* RhIrO4 (Cmmm, #65), +0.8% uniaxial deformation along [001]: DFT (PBEsol) longest Rh–neighbour distance in the first coordination sphere 1.988 Å, mean lateral strain ε_lat -0.275 %
* RhPtO4 (Cmmm, #65), +1.5% uniaxial deformation along [010]: DFT (PBEsol) longest Rh–neighbour distance in the first coordination sphere 1.980 Å, mean lateral strain ε_lat -0.248 %
* Ru2Rh (Cmcm, #63): r2SCAN meta-GGA longest Rh–neighbour distance in the first coordination sphere 2.719 Å